Simulation summary

HSEsol gives SrCuAsF [P4/nmm] a theoretical band gap of 0.00 eV. r2SCAN+D3(BJ) gives C9H7P3 [P-1] (remark: doubtful: the cell isn't fully relaxed) a theoretical band gap of 1.28 eV. HSE gives Ti3Fe [P63/mmc] a theoretical band gap of 0.00 eV. r²SCAN gives Ba3HfZr2As6 [C2/m] (cell parameters taken from Ba3HfZr2P6) a theoretical band gap of 0.00 eV.